Simulation summary

According to r2SCAN+rVV10, the (332) surface of In4BiTe2 (I41/amd) has a surface energy of 0.38 J/m2.